Computed values

We ran PBEsol on RbNaCdTe2 [Cccm] and found that its cell length a is 6.792 angstrom, its cell length b is 15.18 angstrom, its cell parameter along the c axis is 6.737 angstrom, its ρ is 4.554 g/cc, its mean NN distance is 3.101 angstrom and its mean interatomic distance between tellurium and its 4 nearest neighbouring atoms is 2.975 angstrom.

We ran SevenNet-0 (machine-learned potential) on Hf replacing vanadium (Hf_V) in A15 V3Au [Pm-3n, No. 223] (1 in 24) and found that its substitution energy E_sub is -0.2 eV.

We ran HSE06 on tetragonal PdCuIn4 [P4/mmm, No. 123] and found that its calculated electronic band gap is 0.0 eV.

When a neutral Co vacancy (site 1 of 2) in Hf4IrCo3 [R-3m] (32-atom cell, from the pure elements) is calculated with SevenNet-0 (machine-learned potential), the defect formation energy is 1.1 eV.

We ran r²SCAN+SOC on the (11-20) surface of HfTiN2 [R-3m] (4.6 Å film) and found that its work function Φ is 3.3 eV.

When trigonal ordered NaTaSe0.5S1.5 [P3m1, No. 156] is calculated with HSE06, the calculated electronic band gap is 1.0 eV.

We ran HSE06 on the tetragonal SrY4Rh5(110) surface [P4/mmm, No. 123] (4.8 Å film) (remark: doubtful) and found that its density of states N(E) averaged over approximately EF ± 0.2 eV is 0.369 states/eV per atom.

When trigonal TiMn2O6 [P-31m, No. 162] is calculated with PBEsol (remark: not the ground state), the hole conductivity effective mass (directional harmonic mean) is 1.228 m₀ and the maximum site-projected spin moment is 2.636 μ_B.

We ran HSE06 on the tetragonal La2Sc2Ge2N(100) surface [I4/mmm, No. 139] (6.5 Å film) and found that its calculated electronic band gap is 0.0 eV.

When the (100) surface of La4CoTe2 [I4/mmm] (7.3 Å film) is calculated with HSE06 (remark: doubtful: it includes the strain energy of another functional's geometry), the surface energy σ is 0.5 J m⁻².

When Lu substituting for Y in YSnSe2O [Cmme] (1 in 6) is calculated with r²SCAN+D3(BJ) (remark: doubtful: it includes the strain energy of another functional's geometry), the substitution energy E_sub is 0.3 eV.

We ran sX-LDA on the monoclinic ordered Mg0.5Hg0.5S(010) surface [Cm, No. 8] (10.3 Å film) and found that its ionization energy is 6.7 eV.

When the (001) surface of BiMnO3 [Pnma] (5.4 Å film) is calculated with PBEsol, the magnetic moment per atom is 0.8 Bohr magnetons per atom.

When orthorhombic InGa2Sb3 [C2221, No. 20] is calculated with HSE06, the calculated electronic band gap is 0.0 eV.

When Bi substituting for Pb (site 3 of 4) in Pb8S6SeTe [P2/m] (1 in 16) is calculated with MACE-MPA-0 (machine-learned potential), the substitution energy E_sub is 0.6 eV.

We ran vdW-DF2 on Ag substituting for Ga in V2GaC [P63/mmc] (1 in 8) and found that its density of states N(E) averaged over approximately EF ± 0.4 eV is 0.700 states/eV per atom.

We ran LDA on a neutral Sb vacancy in CoSb2O6 [P-31m] (27-atom cell) (remark: not the ground state; doubtful: the moment doesn't fit the electron count, so bands are partly filled on this k-mesh) and found that its calculated electronic gap between occupied and empty levels is 0.000 eV.

When a neutral Si monovacancy (V_Si) in tetragonal SrIr2Si2 [I4/mmm, No. 139] (45-atom cell, from the pure elements) is calculated with LDA (remark: doubtful: it includes the strain energy of another functional's geometry), the defect formation energy is 3.7 eV.

We ran HSE06+D3 on an atomically thin sheet of rhombohedral calcium iodide [R-3m, No. 166] (1 layer) and found that its calculated electronic band gap is 5.1 eV. Measurements on bulk CaI2 (P-3m1) find a band gap of 6.0 eV.

We ran r2SCAN on the tetragonal Zr4PtCu(100) surface [I422, No. 97] (10.0 Å film) and found that its surface energy σ is 1.9 J m⁻².

When trigonal Fr2ThI6 [P-3m1, No. 164] is calculated with PBEsol, the formation energy is -1.6 eV atom⁻¹.

We ran r2SCAN on Ni replacing Co (Ni_Co) in orthorhombic CoGa2 [Fddd, No. 70] (1 in 12) and found that its density of states N(E) averaged over approximately EF ± 0.4 eV is 0.536 states/eV per atom.

We ran r2SCAN on orthorhombic Ti3Co4Ge4 [Immm, No. 71] and found that its density of states N(E) averaged over approximately EF ± 0.4 eV is 0.708 states/eV per atom.

We ran r2SCAN on the monoclinic Tl2Pb2Se3(110) surface [C2/m, No. 12] (8.2 Å film) and found that its surface energy σ is 0.3 J m⁻².

When the (101) surface of MgPt5Zn4 [P4/mmm] (8.5 Å film) is calculated with r2SCAN, the surface energy σ is 1.8 J m⁻².

We ran PET-OMAD-S (machine-learned potential) on orthorhombic PbSnSeTe [Pmm2, No. 25] and found that its formation energy is -0.4 eV atom⁻¹.

We ran r2SCAN on a neutral S antisite on the Se site (S_Se) in cubic ordered YSe0.75S0.25 [Pm-3m, No. 221] (32-atom cell) and found that its average nearest-neighbor outward relaxation at the defect site is -0.124 angstrom and its maximum host-atom displacement is 0.134 angstrom.

When orthorhombic Ag4CuPd5 [Amm2, No. 38] is calculated with EAM (force field), the aggregate shear-wave velocity VS is 1.904 km s⁻¹ and the Debye temperature (elastic) is 257.5 K.

We ran PET-OMat-S (machine-learned potential) on S replacing Te (S_Te) (site 1 of 2) in monoclinic ordered CdSe0.6Te0.4 [Cm, No. 8] (1 in 6) and found that its substitution energy E_sub is -0.4 eV.

When the monoclinic bismuth orthoborate(001) surface [P21/c, No. 14] (7.9 Å film) is calculated with r2SCAN, the calculated electronic band gap is 3.8 eV.

We ran r2SCAN on the orthorhombic ScBiO3(001) surface [Pnma, No. 62] (11.1 Å film) and found that its surface energy σ is 1.0 J m⁻².

When InAlPSb [Cm] is calculated with PBEsol, the hole conductivity effective mass (directional harmonic mean) is 0.181 m₀ and the maximum zone-centre phonon frequency ω_max of the modelled cell is 365.4 cm⁻¹.